When the mean line of the regular Ti atoms inside the electrode in a stack of stack of ZrO2 (monoclinic, (010) orientation) between TiN(001) electrodes with its oxygen content raised by 5.5 atoms/nm² is calculated with r2SCAN ΔSCF (remark: one small model of the interface), the core-level Ti 2p3/2 binding energy (from the Fermi level, calibrated to one measured line) is 455.04 eV. When oxygen vacancy in amorphous gallium–zinc oxide (Ga:Zn atomic ratio 1:1) (N = 162 atoms, sample 6) is calculated with HISS + transition-state theory with r2SCAN prefactors (remark: a learned potential made the glass; not checked against measurements), the log10 of the defect's diffusivity in cm²/s (at 100 °C, Fermi level at the conduction band minimum, with trapping at charge 0) is -42.3, the log10 of the defect's diffusivity in cm²/s (at 200 °C, Fermi level at the conduction band minimum, with trapping at charge 0) is -33.6, the log10 of the defect's diffusivity in cm²/s (at 300 °C, Fermi level at the conduction band minimum, with trapping at charge 0) is -27.9 and the log10 of the defect's diffusivity in cm²/s (at 400 °C, Fermi level at the conduction band minimum, with trapping at charge 0) is -24.0. We ran r2SCAN-D4//ωB97X-D3(BJ) on the initial complex formed between SiH2Cl2 and N2H4 in the gas phase before protolytic cleavage to SiHCl2NHNH2 and H2 (singlet state) (remark: not checked against measurements) and found that its enthalpy at 298 K relative to the separated reactants is -27.6 kJ/mol. When the reaction Ni(PF3)4(g) + SiHCl3(g) + H2(g) → NiSi(s) + 4 PF3(g) + 3 HCl(g) is calculated with r2SCAN+rVV10//rev-vdW-DF2 (remark: this method missed its lab check, putting depositions too far uphill), the electronic reaction energy is 4.03 eV, the reaction free energy with each gas at 1 bar (200 °C) is 0.87 eV, the reaction free energy with each gas at 1 bar (300 °C) is 0.26 eV and the reaction free energy with each gas at 1 bar (400 °C) is -0.33 eV. We ran r2SCAN+rVV10 on hydroxylated m-HfO2 (-111) surface, terminal OH density 2.3 nm⁻² and bridging OH density 2.3 nm⁻², following replacement of 4.6 OH nm⁻² by Br (1.31 nm² slab cell) (remark: from a provisional projection) and found that its mean ICOHP of the intact back bonds to O before the modification (surface Hf bonded to 1 Br of the added atoms) is -4.22 eV and its mean ICOHP of the intact back bonds to O after the modification (surface Hf bonded to 1 Br of the added atoms) is -4.42 eV. When the elementary step SiBrN(CH3)2* + * → SiN(CH3)2* + Br* on NbSi2(10-12) with Si termination is calculated with r2SCAN+rVV10//rev-vdW-DF2 (remark: not checked against measurements), the reaction energy (each species adsorbed separately) is -0.41 eV. We ran r2SCAN+rVV10//rev-vdW-DF2 on the SiH(CH3)2 adsorbate on W(110) (remark: the same calculation in rev-vdW-DF2 missed its lab check) and found that its formation energy (against CH4(g), SiH4(g) and H2(g)) is -1.63 eV. We ran PBE0-D3(BJ)//ωB97X-D3(BJ) on the gas-phase ion-pair formation e⁻ + CoCl2(py) → CoCl(py)⁺ + Cl⁻ + e⁻ (py: pyridine) (remark: not checked against measurements) and found that its thermochemical threshold energy at 0 K is 7.05 eV. We ran r2SCAN + T-matrix and Boltzmann transport on Cr on Si's site in 3C-SiC (F-43m) (charge +2, no free-carrier scattering, 1e20 defects/cm³) (remark: this method missed its lab check on dopants that give free carriers; may not be converged in the phonon mesh) and found that its lattice thermal conductivity at 300 K (with only the defect's mass change) is 341 W/(m K). When a Si dangling bond (backed by three Si) near the interface of HfO2/SiO2 on Si(001) (0.4 Å into the Si from interface 1, the upper (001) face of Si against SiO2, total charge +1, reaction: Si-H → bare Si + H in a nearby bond) is calculated with HSE06 hybrid DFT (remark: one path at one site in one model; the products have a lower arrangement; this method missed its lab check), the energy of the final state relative to the neutral passivated site alone and a hole at the valence edge of Si is 1.68 eV. When the C54-TiSi2(111) slab with one W atom substituted at the Ti site 1.0 Å below its Si-terminated surface (axes chosen so that a < b < c) is calculated with RPBE on rescaled rev-vdW-DF2 geometries (remark: the same calculation in rev-vdW-DF2 missed its lab check on pure metals; the clean surface is partly reconstructed), the substitution energy (W taken from solid W, Ti returned to solid Ti) is 0.73 eV and the segregation energy (from the like site 4.7 Å deep, negative if this site is favored) is 0.00 eV. When a surface O atom (bonded to Ga, and to W of the adsorbate; 0.6 Å below the adsorbate-free surface's top heavy atom) beside the adsorbed product of the step O-WF5* + H2O → O-WF4(OH)* + HF (earlier: WF6 binds at O-H and loses F as HF) on amorphous InGaZnO4 with 6.9 OH per nm² (coverage 0.86 per nm²) is calculated with r2SCAN+rVV10 (remark: one small patch, and a learned potential made the glass; the surface is metastable, as it has a lower form; the product may have lower forms), the bond length O-Ga is 1.89 Å and the bond length O-W (to the adsorbate) is 1.80 Å. When a Zn atom (neighbours O at 1.88, 1.91 and 1.97 Å; nearest metal Ga at 2.88 Å; 2.0 Å from the defect) at an O vacancy (charge +1; the missing O was bonded to 1 Ga and 3 Zn; nearest metals Ga at 1.6 Å, Zn at 2.0 Å, Zn at 2.1 Å, Zn at 2.3 Å and Zn at 3.3 Å) in amorphous In-Ga-Zn-O (In:Ga:Zn = 1:1:2) is calculated with r2SCAN meta-GGA (remark: not checked against measurements; a learned potential made the glass; the isotropic part lacks core polarization; this form is never the stable one in HSE06), the isotropic ⁶⁷Zn hyperfine coupling is 20.1 MHz, the principal ⁶⁷Zn hyperfine value (smallest in size) is 12.5 MHz, the principal ⁶⁷Zn hyperfine value (middle in size) is 17.9 MHz and the principal ⁶⁷Zn hyperfine value (largest in size) is 30.0 MHz. When the gas-phase reaction La(OiPr)3 → La(OH)(OiPr)2 + propene is calculated with r2SCAN-D4//PBE0-D3(BJ) (remark: not checked against measurements), the reaction enthalpy at 298 K is 70.6 kJ/mol. When the gas-phase dissociative ionization e⁻ + Sn(acac) → Sn + acac⁺ (rearranged) + 2 e⁻ (acac: acetylacetonato) is calculated with r2SCAN-D4//ωB97X-D3(BJ) (remark: not checked against measurements; an atom's spin-orbit lowering may be too small), the thermochemical threshold energy at 0 K is 12.04 eV. When the reaction BHCl2* → BHCl* + Cl* on Mo(110) is calculated with optB88-vdW//rev-vdW-DF2 (remark: the same calculation in rev-vdW-DF2 missed its lab check), the activation barrier from the adsorbed reactant is 0.05 eV and the energy of the transition state relative to the gas-phase reactant is -2.27 eV.